Relaxed structures from a DFT study of these cases:
- an O vacancy with added H near the interface of SiO2 on Si0.75Ge0.25(001) strained to Si
- an O vacancy near the interface of SiO2 on Si0.75Ge0.25(001) strained to Si

They can include metastable forms and reference structures, such as a clean host or a free molecule. Learned potentials proposed many of the starting structures, and made any amorphous part.

A periodic cell (Ge20H7O68Si113, charge +1), relaxed in HSE06:
208
Lattice="10.8886 0 0 0 10.8886 0 0.5327 0.1803 30.2467" pbc="T T T"
O 2.831 8.226 0.211
O 8.338 2.755 0.309
Si 1.296 1.289 0.746
Si 4.403 4.15 0.701
Si 1.68 7.132 0.66
Si 3.941 9.351 0.694
Si 7.259 1.622 0.832
Si 7.469 7.41 0.802
Si 9.163 9.134 0.777
Si 9.465 3.804 0.902
Si 2.822 5.449 1.905
Si 2.824 0.06 2.026
Si 8.332 5.556 2.006
Si 0.102 8.231 2.007
Si 5.593 8.228 1.978
Si 5.679 2.802 2.109
Si 8.3 10.878 2.122
Si 0.059 2.61 2.22
Si 1.505 4.089 3.348
Si 4.212 6.809 3.297
Si 4.213 1.43 3.363
Si 7.002 4.188 3.432
Si 9.703 6.836 3.408
Si 1.466 9.578 3.385
Si 6.86 9.579 3.431
Si 9.612 1.297 3.556
Si 2.875 2.786 4.738
Si 2.869 8.197 4.68
Si 8.297 8.216 4.728
Ge 5.508 0.044 4.809
Si 8.307 2.782 4.8
Ge 0.138 5.429 4.778
Ge 5.532 5.476 4.774
Ge 0.117 10.84 4.875
Ge 1.529 6.855 6.144
Ge 1.514 1.422 6.167
Ge 6.922 1.435 6.191
Si 4.184 4.104 6.175
Si 9.655 4.084 6.194
Ge 6.941 6.872 6.161
Si 4.148 9.527 6.155
Si 9.598 9.498 6.213
Si 8.293 5.454 7.525
Si 5.532 8.22 7.533
Si 10.991 8.17 7.539
Si 2.835 10.895 7.539
Si 11.003 2.748 7.564
Si 5.533 2.779 7.559
Si 2.857 5.467 7.551
Si 8.278 10.908 7.556
Si 4.166 1.404 8.876
Si 9.622 1.394 8.913
Si 1.498 4.09 8.895
Si 6.935 4.109 8.892
Si 9.633 6.814 8.883
Si 4.189 6.857 8.903
Si 1.463 9.535 8.881
Si 6.898 9.558 8.896
Si 8.273 8.184 10.214
Si 2.857 2.757 10.269
Si 8.28 2.77 10.275
Ge 10.978 5.418 10.262
Ge 5.554 5.462 10.272
Si 2.829 8.22 10.26
Ge 5.504 10.929 10.265
Ge 10.976 10.879 10.281
Ge 1.488 6.81 11.649
Si 9.573 9.499 11.628
Ge 1.496 1.392 11.673
Ge 6.874 1.442 11.681
Si 4.2 4.093 11.669
Si 9.625 4.081 11.692
Ge 6.951 6.848 11.683
Si 4.133 9.586 11.665
Si 10.985 2.729 13.039
Si 2.875 5.44 13.032
Si 10.905 8.118 12.973
Si 5.52 8.25 12.968
Si 8.212 10.859 12.964
Si 5.518 2.808 13.125
Si 8.302 5.442 13.079
Si 2.821 10.917 13.111
Si 9.558 1.318 14.278
Si 4.215 6.9 14.323
Si 1.368 9.451 14.282
Si 1.509 4.07 14.366
Si 6.852 9.56 14.366
Si 4.154 1.451 14.497
Si 6.953 4.135 14.487
Si 9.617 6.816 14.458
Si 2.761 8.178 15.647
Si 10.855 10.76 15.576
Si 8.245 8.261 15.728
Si 8.329 2.677 15.752
Ge 11.058 5.426 15.774
Ge 5.703 5.732 15.776
Ge 5.556 10.959 15.824
Si 2.972 2.971 15.878
O 1.06 0.834 16.326
Si 10.102 3.611 16.964
Si 4.119 4.607 17.008
Si 3.919 9.678 16.978
Si 1.775 6.599 17.068
Si 9.364 9.774 17.071
Si 7.229 1.15 17.164
Ge 6.864 7.211 17.346
Si 0.817 1.988 17.429
O 2.32 2.606 17.399
O 2.967 5.611 17.607
O 8.314 10.913 17.652
H 3.024 10.576 17.752
O 4.878 3.925 18.314
H 9.8 3.986 18.362
O 1.07 7.249 18.382
O 9.94 8.982 18.392
O 6.641 1.925 18.53
Si 5.28 8.604 18.455
O 7.524 4.394 18.602
O 0.341 1.251 18.791
Si 6.271 3.437 18.898
Si 8.008 5.928 19.02
O 9.551 6.426 19.072
Si 10.596 7.687 19.107
O 5.972 9.813 19.351
O 4.517 7.621 19.535
Si 10.991 1.2 20.376
O 5.922 3.579 20.62
O 7.632 5.777 20.621
O 10.994 8.097 20.619
O 9.407 1.159 20.776
O 4.912 0.875 20.855
Si 5.748 10.337 20.859
O 0.754 10.708 20.936
O 0.786 2.527 20.97
Si 4.488 7.594 21.143
O 3.374 2.983 21.159
Si 4.81 2.373 21.422
Si 6.461 5.129 21.482
O 7.131 10.77 21.527
O 5.361 6.276 21.599
O 5.037 9.068 21.636
Si 10.98 9.382 21.6
O 1.679 4.913 21.701
O 3.016 7.28 21.717
Si 1.9 3.304 21.818
Si 8.659 0.212 21.872
O 9.426 9.69 21.926
Si 2.366 6.078 22.595
O 5.311 2.465 22.934
O 6.903 4.489 22.874
O 0.848 9.09 22.984
O 8.711 0.956 23.29
O 1.816 2.723 23.311
O 3.566 5.334 23.389
O 1.349 6.659 23.69
Si 6.2 3.423 23.908
H 2.07 3.237 24.083
H 7.606 7.188 24.113
Si 0.674 8.04 24.2
O 10.013 7.755 24.48
O 7.226 2.528 24.729
Si 8.147 1.189 24.778
O 5.291 4.241 24.934
Si 3.95 5.142 24.94
Si 8.625 7.321 25.161
O 7.279 10.788 25.235
O 1.375 8.6 25.52
O 2.719 4.294 25.562
O 4.189 6.573 25.611
O 9.394 1.489 25.741
O 8.791 5.869 25.875
O 5.603 8.799 26.013
H 2.806 10.616 26.042
O 8.175 8.487 26.211
Si 6.994 9.594 26.307
O 0.779 2.747 26.409
Si 4.635 7.687 26.705
Si 2.164 9.447 26.655
Si 10.195 2.264 26.908
Si 2.037 3.637 26.88
O 3.317 8.448 27.247
O 9.381 3.621 27.279
Si 8.998 5.201 27.335
O 3.132 2.698 27.586
O 5.296 4.218 27.709
O 1.123 9.954 27.785
O 6.925 10.281 27.759
O 1.627 4.84 27.855
O 5.438 6.879 27.858
O 5.352 1.515 28.035
O 10.392 1.187 28.099
O 7.618 5.361 28.142
O 10.186 6.047 28.054
Si 4.562 2.894 28.305
Si 6.043 5.483 28.419
Si 6.13 0.321 28.812
Si 11.064 10.772 28.814
Si 0.607 5.562 28.875
O 9.953 9.77 29.443
O 1.417 6.766 29.571
H 7.719 7.356 29.615
O 5.087 10.272 29.612
O 7.195 1.032 29.774
O 4.39 3.196 29.882
O 10.976 4.475 29.936
H 2.373 2.429 30.033
O 5.784 5.399 30.016
O 1.012 0.363 30.1

A periodic cell (Ge20H7O68Si113, net moment 1 μB), relaxed in HSE06:
208
Lattice="10.8886 0 0 0 10.8886 0 0.5327 0.1803 30.2467" pbc="T T T"
O 2.84 8.219 0.213
O 8.355 2.753 0.305
Si 1.303 1.282 0.742
Si 4.401 4.164 0.701
Si 1.687 7.129 0.663
Si 3.944 9.348 0.698
Si 7.261 1.634 0.827
Si 7.482 7.408 0.785
Si 9.174 9.14 0.756
Si 9.489 3.794 0.898
Si 2.823 5.447 1.913
Si 2.826 0.052 2.028
Si 8.348 5.552 1.99
Si 0.107 8.233 1.999
Si 5.605 8.219 1.968
Si 5.688 2.815 2.105
Si 8.302 10.876 2.106
Si 0.067 2.594 2.224
Si 1.512 4.076 3.348
Si 4.224 6.802 3.294
Si 4.224 1.426 3.354
Si 7.02 4.187 3.425
Si 9.714 6.83 3.398
Si 1.474 9.568 3.386
Si 6.871 9.569 3.42
Si 9.616 1.281 3.551
Si 2.886 2.774 4.734
Si 2.88 8.186 4.676
Si 8.306 8.204 4.72
Ge 5.518 0.033 4.798
Si 8.317 2.771 4.793
Ge 0.144 5.419 4.772
Ge 5.547 5.468 4.768
Ge 0.123 10.828 4.872
Ge 1.543 6.838 6.137
Si 4.162 9.513 6.149
Ge 1.525 1.407 6.162
Ge 6.935 1.42 6.181
Si 4.2 4.09 6.167
Si 9.667 4.069 6.187
Ge 6.954 6.86 6.157
Si 9.609 9.48 6.207
Si 5.547 2.761 7.549
Si 2.871 5.449 7.543
Si 8.304 5.436 7.518
Si 5.545 8.204 7.53
Si 11.003 8.151 7.53
Si 2.847 10.878 7.532
Si 8.291 10.89 7.547
Si 11.015 2.732 7.559
Si 4.184 1.384 8.864
Si 9.636 1.372 8.906
Si 1.514 4.07 8.887
Si 6.949 4.085 8.884
Si 4.204 6.834 8.899
Si 9.648 6.792 8.873
Si 1.476 9.513 8.872
Si 6.915 9.539 8.89
Si 8.29 8.159 10.205
Si 2.876 2.734 10.256
Si 8.292 2.744 10.268
Ge 5.566 5.432 10.268
Ge 10.994 5.398 10.253
Si 2.841 8.196 10.252
Ge 5.52 10.909 10.256
Ge 10.99 10.853 10.274
Ge 1.503 6.786 11.644
Si 9.592 9.467 11.623
Ge 1.523 1.361 11.657
Ge 6.889 1.415 11.679
Si 4.213 4.06 11.668
Si 9.645 4.053 11.676
Ge 6.968 6.819 11.669
Si 4.15 9.562 11.651
Si 5.531 8.218 12.949
Si 11.017 2.703 13.014
Si 2.892 5.417 13.026
Si 10.927 8.093 12.977
Si 8.224 10.821 12.953
Si 5.524 2.768 13.13
Si 8.32 5.411 13.06
Si 2.843 10.886 13.102
Si 9.599 1.281 14.233
Si 4.231 6.876 14.317
Si 1.408 9.417 14.285
Si 1.533 4.039 14.356
Si 9.632 6.779 14.448
Si 6.861 9.514 14.353
Si 4.167 1.398 14.514
Si 6.963 4.113 14.463
Si 10.879 10.724 15.555
Si 8.352 2.634 15.678
Si 2.79 8.143 15.671
Si 8.237 8.2 15.714
Ge 11.074 5.389 15.761
Ge 5.722 5.715 15.759
Ge 5.559 10.877 15.835
Si 2.993 2.946 15.881
O 1.058 0.804 16.329
Si 10.083 3.583 16.926
Si 4.168 4.573 17.009
Si 9.382 9.71 17.023
Si 7.269 1.107 17.083
Si 1.792 6.549 17.073
Si 3.956 9.59 17.062
Si 0.804 1.974 17.417
O 2.306 2.595 17.383
Ge 6.882 7.161 17.366
O 3.002 5.578 17.591
O 8.348 10.864 17.581
H 3.034 10.527 17.759
O 4.97 3.912 18.257
H 9.728 3.96 18.305
O 9.959 8.913 18.333
O 6.71 1.905 18.386
O 1.074 7.179 18.388
Si 5.331 8.541 18.586
O 11.198 1.263 18.779
O 7.547 4.362 18.847
Si 6.287 3.344 18.984
Si 7.968 5.925 19.101
O 9.547 6.366 19.069
Si 10.585 7.624 19.093
O 5.962 9.815 19.427
O 4.718 7.536 19.734
Si 10.923 1.227 20.363
O 5.862 3.136 20.516
O 7.497 6.186 20.621
O 10.967 8.09 20.594
O 9.335 1.182 20.736
O 4.669 0.808 20.917
Si 5.642 10.41 20.905
O 0.671 10.724 20.914
O 0.693 2.558 20.963
O 3.282 2.989 21.177
Si 4.553 7.683 21.345
Si 4.741 2.358 21.381
Si 10.886 9.392 21.549
O 7.026 10.902 21.554
O 1.606 4.944 21.673
O 3.037 7.264 21.724
O 4.901 9.223 21.733
Si 8.585 0.236 21.829
Si 1.827 3.327 21.805
O 9.312 9.681 21.801
Si 7.038 6.06 22.17
O 5.548 6.72 22.176
Si 2.33 6.079 22.569
O 6.968 4.545 22.787
O 5.23 2.52 22.916
O 0.729 9.123 22.954
O 8.759 0.893 23.285
O 1.655 2.784 23.312
O 3.491 5.295 23.374
O 1.313 6.695 23.658
Si 6.211 3.49 23.765
H 2.073 3.237 24.047
Si 0.635 8.068 24.167
H 7.538 7.271 24.269
O 9.986 7.774 24.51
O 7.227 2.557 24.599
Si 8.133 1.228 24.725
O 5.357 4.321 24.86
Si 3.979 5.147 24.893
O 7.272 10.834 25.244
Si 8.623 7.382 25.253
O 1.367 8.646 25.47
O 2.792 4.28 25.585
O 4.188 6.596 25.56
O 9.36 1.545 25.722
O 8.8 5.921 25.941
O 5.637 8.809 26.002
H 2.802 10.653 26.015
O 8.223 8.569 26.3
Si 7.003 9.642 26.313
O 0.771 2.773 26.385
Si 2.167 9.471 26.607
Si 4.641 7.699 26.654
Si 10.188 2.287 26.881
Si 2.031 3.659 26.862
O 3.325 8.474 27.193
O 9.392 3.642 27.306
Si 8.982 5.211 27.378
O 3.073 2.712 27.644
O 5.249 4.228 27.705
O 1.587 4.881 27.805
O 5.422 6.886 27.826
O 1.133 9.959 27.76
O 6.901 10.317 27.769
O 5.309 1.528 28.039
O 10.397 1.193 28.063
O 10.14 6.057 28.15
O 7.584 5.337 28.161
Si 4.524 2.906 28.312
Si 6.006 5.491 28.403
Si 6.104 0.348 28.815
Si 11.074 10.784 28.78
Si 0.605 5.56 28.883
O 9.969 9.782 29.427
O 1.428 6.757 29.579
H 7.723 7.35 29.602
O 5.077 10.291 29.626
O 7.171 1.066 29.773
O 4.393 3.201 29.897
O 11.03 4.447 29.949
O 5.743 5.428 30.003
O 1.024 0.379 30.068
H 2.395 2.441 30.061

A periodic cell (Ge20H7O68Si113, charge -1), relaxed in HSE06:
208
Lattice="10.8886 0 0 0 10.8886 0 0.5327 0.1803 30.2467" pbc="T T T"
O 2.846 8.214 0.231
O 8.365 2.742 0.325
Si 1.299 1.264 0.747
Si 4.404 4.163 0.691
Si 1.692 7.122 0.667
Si 3.957 9.344 0.691
Si 7.264 1.623 0.824
Si 7.483 7.393 0.79
Si 9.17 9.13 0.768
Si 9.503 3.783 0.905
Si 2.826 5.438 1.918
Si 2.832 0.042 2.03
Si 8.353 5.54 1.995
Si 0.109 8.225 2.006
Si 5.608 8.21 1.973
Si 5.689 2.81 2.101
Si 8.299 10.867 2.118
Si 0.073 2.581 2.237
Si 4.225 6.794 3.3
Si 4.227 1.421 3.355
Si 1.515 4.068 3.356
Si 7.022 4.176 3.429
Si 9.715 6.821 3.404
Si 1.479 9.559 3.391
Si 6.869 9.559 3.429
Si 9.617 1.27 3.562
Si 2.888 2.765 4.741
Si 2.881 8.176 4.686
Si 8.306 8.195 4.728
Si 8.317 2.761 4.802
Ge 0.144 5.408 4.78
Ge 5.548 5.457 4.774
Ge 5.515 10.913 4.804
Ge 0.125 10.815 4.881
Ge 1.541 6.828 6.147
Ge 1.525 1.398 6.171
Ge 6.933 1.409 6.191
Si 4.2 4.08 6.176
Si 9.666 4.06 6.198
Ge 6.953 6.85 6.166
Si 4.161 9.505 6.16
Si 9.609 9.469 6.217
Si 8.302 5.427 7.53
Si 11 8.139 7.543
Si 5.543 8.194 7.542
Si 2.844 10.868 7.544
Si 5.545 2.749 7.56
Si 11.014 2.721 7.57
Si 2.869 5.437 7.554
Si 8.288 10.878 7.558
Si 4.18 1.374 8.878
Si 9.633 1.36 8.917
Si 1.512 4.059 8.902
Si 6.946 4.074 8.895
Si 4.2 6.823 8.911
Si 9.643 6.782 8.889
Si 1.472 9.502 8.883
Si 6.913 9.529 8.905
Si 8.284 8.149 10.225
Si 2.872 2.723 10.274
Si 8.288 2.733 10.279
Ge 5.562 5.419 10.28
Ge 10.988 5.386 10.268
Si 2.835 8.185 10.264
Ge 10.985 10.84 10.287
Ge 5.516 10.899 10.272
Si 9.588 9.458 11.644
Ge 1.517 1.347 11.672
Ge 6.885 1.407 11.695
Si 4.211 4.05 11.687
Si 9.636 4.04 11.691
Ge 1.496 6.776 11.659
Ge 6.957 6.807 11.688
Si 4.143 9.55 11.665
Si 11.008 2.687 13.028
Si 2.884 5.407 13.041
Si 10.923 8.081 12.999
Si 5.516 8.203 12.968
Si 8.218 10.814 12.973
Si 8.309 5.397 13.078
Si 2.836 10.872 13.121
Si 5.523 2.759 13.153
Si 9.59 1.274 14.26
Si 4.21 6.868 14.344
Si 1.403 9.403 14.312
Si 1.527 4.022 14.364
Si 6.852 9.5 14.363
Si 4.164 1.383 14.53
Si 6.954 4.109 14.496
Si 9.622 6.763 14.464
Si 10.87 10.71 15.578
Si 8.349 2.629 15.711
Si 2.773 8.13 15.715
Si 8.224 8.187 15.725
Ge 11.066 5.364 15.769
Ge 5.707 5.721 15.785
Si 2.989 2.936 15.891
Ge 5.547 10.852 15.852
O 1.053 0.785 16.35
Si 10.092 3.564 16.96
Si 4.153 4.565 17.027
Si 9.373 9.689 17.04
Si 7.256 1.085 17.094
Si 1.758 6.526 17.107
Si 3.948 9.577 17.107
Si 0.811 1.95 17.449
O 2.31 2.576 17.391
Ge 6.863 7.176 17.385
O 2.98 5.562 17.612
O 8.342 10.849 17.588
H 3.021 10.535 17.763
O 4.953 3.885 18.26
H 9.783 3.978 18.339
O 9.937 8.882 18.342
O 6.681 1.877 18.385
O 1.003 7.11 18.417
O 7.565 4.33 18.686
Si 5.341 8.568 18.651
O 0.335 1.237 18.812
Si 6.302 3.342 18.958
Si 7.897 5.888 19.104
O 9.463 6.382 19.187
Si 10.541 7.608 19.15
O 5.975 9.871 19.435
O 4.776 7.583 19.826
Si 10.982 1.251 20.413
O 5.945 3.186 20.507
O 7.212 5.991 20.535
O 10.978 8.121 20.613
O 9.399 1.259 20.797
O 4.7 0.895 20.901
O 0.796 2.595 20.931
Si 5.668 10.497 20.913
O 0.703 10.743 20.98
O 3.364 3.09 21.17
Si 4.811 2.438 21.386
Si 4.649 7.762 21.451
O 7.06 11.007 21.525
Si 10.887 9.409 21.599
O 1.668 5.013 21.656
Si 1.9 3.399 21.791
O 3.138 7.317 21.818
O 4.92 9.337 21.758
O 9.306 9.725 21.765
Si 8.614 0.291 21.856
Si 7.145 6.123 22.182
O 5.728 6.927 22.305
H 8.427 6.761 22.427
Si 2.37 6.129 22.609
O 5.309 2.591 22.909
O 7.014 4.647 22.869
O 0.676 9.108 23.013
O 8.778 0.898 23.329
O 1.713 2.836 23.287
O 3.524 5.308 23.391
O 1.316 6.703 23.67
Si 6.267 3.558 23.802
H 2.095 3.294 24.04
Si 0.481 8 24.197
O 9.842 7.671 24.406
O 7.267 2.592 24.616
Si 8.128 1.233 24.766
O 5.357 4.31 24.906
Si 3.992 5.153 24.918
Si 8.315 7.235 25.025
O 7.237 10.863 25.267
O 1.188 8.557 25.541
O 2.788 4.281 25.591
O 4.171 6.598 25.587
O 9.351 1.542 25.776
O 8.864 5.872 25.929
H 2.688 10.557 25.925
O 5.556 8.881 26.059
O 8.171 8.507 26.219
Si 7.011 9.602 26.291
O 0.764 2.77 26.407
Si 2.072 9.401 26.589
Si 4.611 7.719 26.667
Si 10.177 2.301 26.922
Si 2.025 3.659 26.867
O 3.25 8.437 27.191
O 9.398 3.643 27.388
Si 8.982 5.232 27.363
O 3.073 2.715 27.652
O 5.245 4.233 27.721
O 1.581 4.877 27.82
O 1.123 9.959 27.79
O 6.933 10.304 27.766
O 5.381 6.901 27.855
O 10.402 1.207 28.111
O 5.318 1.526 28.052
O 7.577 5.357 28.169
O 10.115 6.049 28.228
Si 4.528 2.904 28.312
Si 6.005 5.51 28.395
Si 6.127 0.33 28.792
Si 11.062 10.78 28.796
Si 0.598 5.553 28.896
O 9.951 9.782 29.451
O 1.435 6.747 29.595
H 7.725 7.34 29.609
O 5.094 10.284 29.629
O 7.176 1.052 29.78
O 4.39 3.192 29.905
O 11.077 4.437 29.994
O 5.74 5.432 30.009
O 1.005 0.351 30.109
H 2.391 2.414 30.057
